DFT results

## tetragonal Nb₂Au₁₂ZnNi (space group I4/mmm)
optB88-vdW results
electronic density of states near the Fermi level (within about 0.4 eV): 0.993 states/eV per atom

## trigonal Rb₂NaIrCl₆ (11-20) surface (space group P-3m1), 7.0 Å film
r2SCAN results
EA: 3.12 eV

## tetragonal BaAg₂Sb₂ (1 1 0) surface (space group P4/nmm), 7.2 Å film
HSE06 results
electronic density of states near the Fermi level (within about 0.2 eV): 0.482 states/eV per atom

## monoclinic InGa₃Al₂P₆ (1 0 0) surface (space group C2), 5.9 Å film
HSE06 results
calculated Eg^dir: 1.182 eV

## triclinic Ga₃Al₃PAs₅ (space group P1)
HSE06 results
calculated widest band gap in the vicinity of the Fermi level: 2.024 eV
calculated energy of the lowest unoccupied state relative to the highest occupied state: 2.024 eV

## orthorhombic Mg₂Pt₅Au (space group Pbam)
optB88-vdW results
electronic density of states near the Fermi level (within about 0.4 eV): 0.745 states/eV per atom

## trigonal Ta₃NbC₂N₂ (space group P3m1), point defect C_N× (next to 4 Ta), 32-atom cell, from the pure elements
r2SCAN results
energy of formation: 1.54 eV

## cubic TaCo₂ (space group Fd-3m), point defect Li_Ta, 1 in 8
r2SCAN results
electronic density of states near the Fermi level (within about 0.4 eV): 1.024 states/eV per atom
DOS spin polarization near EF: -11.54 %
maximum local spin moment: 1.370 Bohr magnetons

## InAlGaBP4 (space group Pm)
GFN1-xTB (tight binding) results
GH: 21.95 GPa
Hill Young's modulus EH: 59.80 GPa
alloy formation enthalpy from the Amm2 parent compounds InAl₂BP₄ and InGa₂BP₄: -21.27 meV atom⁻¹
Poisson's ratio from the Hill-averaged bulk and shear moduli: 0.362
empirically estimated Vickers hardness: 3.315 GPa
polycrystalline P-wave velocity: 5.356 km s⁻¹

## Mg2Sc2Zr, (001) film, about 11 Å thick (on the ordered crystal's own axes)
vdW-DF-cx results
electron work function: 2.47 eV

## orthorhombic Ta₃WIr₄ (space group Pmmm), point defect Ag_Ir (next to 4 Ir and 8 Ta), 1 in 16
TM results
electronic density of states near the Fermi level (within about 0.4 eV): 0.614 states/eV per atom

## trigonal K₃NaP₂O₆F₂ (space group P-3m1), point defect V_K× (6-fold site), 28-atom cell
r2SCAN results
remark: doubtful: the moment doesn't fit the electron count, so bands are partly filled on this k-mesh
net μ_spin per cell: 0.750 Bohr magnetons
maximum local spin moment: 0.120 Bohr magnetons

## hexagonal La₃CoAl₃Si₂ (space group P-62m)
PET-OMat-S (machine-learned potential) results
E_f: -0.59 eV atom⁻¹

## tetragonal CaIr₄Zn₈ (space group I4/mmm), point defect Ca_Ir×, 26-atom cell, from the pure elements
HSE06 results
remark: doubtful: it includes the strain energy of another functional's geometry
energy of formation: 2.49 eV

## Hf2Te (space group C2/m), (100) surface, 7.5 Å film
r2SCAN results
surface energy: 0.90 J m⁻²

## monoclinic H₂Cu₃O₂F₄ (space group P2₁/c), point defect V_O×, 44-atom cell, from the pure elements
HSE06 results
remark: not the ground state; doubtful: it includes the strain energy of another functional's geometry
energy of formation: 4.68 eV